First-principles data

| formula | symmetry | functional | calculated min. direct gap [eV] |
|---|---|---|---|
| strontium cadmium iodide (Sr₂CdI₆) | P3̄1m | PBEsol+D3(BJ) | 2.455 |
| ScSO | Cmce | HSE06 | 2.039 |
| Na₂YSbTe₄ | P2/m | MS2 | 1.311 |
| K₂PI₅ | I4mm | mBEEF | 2.298 |